1. K1 La1 O6 Ti2 (I-42m), (100)-oriented surface, 10.9 Å film: r2SCAN+rVV10 conduction band minimum below the vacuum level 3.70 eV
2. rutile GeO2 (P42/mnm), (100) surface, 8.9 Å film: DFT-PBEsol conduction band minimum below the vacuum level 6.31 eV
3. ordered InTe0.5S0.5 (Pmn21), (100)-oriented surface, 8.4 Å film: PBE0@PBE conduction band minimum below the vacuum level 3.97 eV
4. ordered Ga0.5Al0.5P (R3m), (11-20)-oriented surface, 7.8 Å film: HSE06@PBE conduction band minimum below the vacuum level 3.96 eV
5. ordered Mg0.5Zn0.5O (P3m1), (11-20)-oriented surface, 8.2 Å film: DFT-PBEsol conduction band minimum below the vacuum level 3.60 eV
6. ordered W0.5Mo0.5Te2, 2D sheet: DFT (r2SCAN) conduction band minimum below the vacuum level 3.64 eV
7. wurtzite ZnO (P63mc), (10-10) surface, 8.4 Å film: HSE06@PBE conduction band minimum below the vacuum level 4.66 eV; vs measured: electron affinity = 4.6 eV (single crystal, (10-10) face, sputtered and annealed, extrapolated to time zero after annealing, ARUPS)
8. In2 O3 (C2/m), (100)-oriented surface, 6.4 Å film: DFT-PBE conduction band minimum below the vacuum level 5.43 eV; vs measured: In2 O3 (Ia-3): electron affinity = 4.5 eV